First-principles data

Crystal & Case & Method & Remark & Nuclear quadrupole coupling constant C_Q of ¹⁷O [MHz] & EFG tensor asymmetry \\
\hline
a-InGaZnO4 cooled at a rate of 270 × 10¹² K/s & O atom (bonded to 1 In, 2 Ga and 1 Zn; 3.01 Å from the defect) at an O vacancy holding one H (charge -1; as H on metal; the missing O was bonded to 2 In and 1 Ga; nearest metals In at 1.8 Å, Ga at 2.1 Å, In at 2.4 Å, In at 3.5 Å and Ga at 3.5 Å) & DFT-r2SCAN & such values missed their lab check; a learned potential made the glass; it may ionize in a larger cell; metals trap two of the electrons, and in HSE06 such forms are almost never as stable as charge +1; the sign means little, as η is near 1 & -1.13 & 0.91 \\